{"formula": "LaTeO4F", "sg": "C2/m", "xc": "r2SCAN meta-GGA", "nearest neighbours (Te–O) [Å]": 1.80, "nearest neighbours (La–F) [Å]": 2.34}
{"formula": "Rh4Pd5Si4", "sg": "I4/m", "xc": "r2SCAN meta-GGA", "width of hyperbolic range [eV]": 0.00, "mean interband ε2 from 800 to 2500 nm": 45}
{"formula": "Ba2PtAuAs2", "sg": "P-6m2", "xc": "r²SCAN+rVV10", "interband ε2 (0.5 eV)": 3.4, "interband ε2 (0.75 eV)": 11, "interband ε2 (1 eV)": 9.2, "interband ε2 (1.25 eV)": 18, "interband ε2 (1.5 eV)": 15, "interband ε2 (2 eV)": 9.1}
{"formula": "Li2MgRhO4", "sg": "P2/m", "xc": "r2SCAN meta-GGA", "mean Bader charge (Li) [e]": 0.91, "mean Bader charge (Mg) [e]": 1.74, "mean Bader charge (Rh) [e]": 1.52, "mean Bader charge (O) [e]": -1.27}
{"formula": "Ca2Mg3Cu4", "sg": "C2/m", "xc": "r2SCAN meta-GGA", "width of hyperbolic range [eV]": 0.00, "mean interband ε2 from 800 to 2500 nm": 44}
{"formula": "CsKSiSe2S", "sg": "C2/m", "xc": "r²SCAN+rVV10 shifted to the HSE06 gap", "onset of direct absorption at 1 per μm [eV]": 3.82, "calculated onset above band gap [eV]": 0.38, "onset of direct absorption at 10 per μm [eV]": 4.33, "direct absorption at 589 nm [per μm]": 0.00, "efficiency of an ideal solar cell 0.5 μm thick by direct absorption [%]": 0.3}
{"formula": "LuSi (lutetium monosilicide)", "sg": "Cmcm", "xc": "r2SCAN meta-GGA", "elastic constant (C44) [GPa]": 51.5, "elastic constant (C55) [GPa]": 117, "elastic constant (C66) [GPa]": 65.9}
{"formula": "Zr3PdPt2Zn3", "sg": "P-62m", "xc": "r2SCAN meta-GGA", "interband ε2 (0.5 eV)": 106, "interband ε2 (0.75 eV)": 44, "interband ε2 (1 eV)": 21, "interband ε2 (1.25 eV)": 19, "interband ε2 (1.5 eV)": 18, "interband ε2 (2 eV)": 25}
{"formula": "AgCrF4", "sg": "P21/c", "xc": "r²SCAN+U", "effective density of valence states at 300 K [per cm³]": 8.9e+19, "distance to the next valence band of its spin [eV]": 0.43, "distance to the valence top of the other spin [eV]": 0.24}
{"formula": "CsCoRhF6", "sg": "Imma", "xc": "r²SCAN+U", "electron mass (along b) [m_e]": 1.0}
{"formula": "ZrNb(PO4)3", "sg": "R3c", "xc": "r2SCAN meta-GGA", "field gradient Vzz (Zr) [×10²¹ V/m²]": 3.88, "field gradient's asymmetry (Zr)": 0.00, "quadrupole coupling size (Zr) [MHz]": 16.5, "highest NQR line (Zr) [MHz]": 4.96, "field gradient Vzz (Nb) [×10²¹ V/m²]": 0.33, "field gradient's asymmetry (Nb)": 0.00}
{"formula": "1T-Li2NiO2", "xc": "r²SCAN+U", "bulk modulus [GPa]": 129}
{"formula": "CrNi2Pt9", "sg": "P4/mmm", "xc": "r2SCAN meta-GGA", "mean Bader basin volume (Cr) [Å³]": 9.3, "mean Bader basin volume (Ni) [Å³]": 9.9, "mean Bader basin volume (Pt) [Å³]": 16.0}
{"formula": "CsIn2MoF8", "sg": "P-1", "xc": "r²SCAN+U", "electrons per atom (filled shells, Cs 5p)": 6.0, "band centre from the valence band top (filled shells, Cs 5p) [eV]": -6.35, "electrons per atom (filled shells, In 5s)": 0.8, "band centre from the valence band top (filled shells, In 5s) [eV]": -3.90, "electrons per atom (filled shells, In 5p)": 0.8, "band centre from the valence band top (filled shells, In 5p) [eV]": -3.37}
{"formula": "TlHg3Se2", "sg": "C2/m", "xc": "r²SCAN+rVV10", "energy of formation [eV per atom]": -0.2}
{"formula": "Nd3Ni6Si2", "sg": "Im-3m", "xc": "r2SCAN meta-GGA", "plasma frequency [eV]": 1.37, "rms Fermi velocity [×10⁵ m/s]": 1.92, "resistivity times mean free path [×10⁻¹⁶ Ω m²]": 58.4}
{"formula": "Sr2Pd4CuP3", "sg": "P-4m2", "xc": "r2SCAN meta-GGA", "energy of formation [eV per atom]": -0.8}
{"formula": "Sc2Pd8Te", "sg": "P4/mmm", "xc": "r2SCAN meta-GGA", "mean Bader charge (Sc) [e]": 1.67, "mean Bader charge (Pd) [e]": -0.45, "mean Bader charge (Te) [e]": 0.27}
{"formula": "SrTmIO6", "sg": "P-31c", "xc": "r2SCAN meta-GGA", "volume [Å³ per atom]": 15}
{"formula": "Sr6RhIr", "sg": "Amm2", "xc": "r²SCAN+rVV10", "bulk modulus [GPa]": 22}
{"formula": "HoAuO3", "sg": "P2_1/m", "xc": "r2SCAN meta-GGA", "mean electron mass [electron masses]": 1.10}
{"formula": "Zr3VPt12", "sg": "P4/mmm", "xc": "r2SCAN meta-GGA", "sizes of spin moments (with spin-orbit coupling, V) [μB]": 1.77}
{"formula": "Pb4LuSb3O13", "sg": "R3m", "xc": "HSE06 hybrid DFT", "calculated least direct gap [eV]": 3.06, "calculated band gap with spin-orbit coupling [eV]": 2.34, "calculated least direct gap with spin-orbit coupling [eV]": 2.93}
{"formula": "K4Mn2O7", "sg": "C2/m", "xc": "r²SCAN+U shifted to the HSE06 gap", "refractive index at 589 nm (at 38° from c)": 1.77, "refractive index at 589 nm (along b)": 1.90, "refractive index at 589 nm (at 25° from a)": 1.94}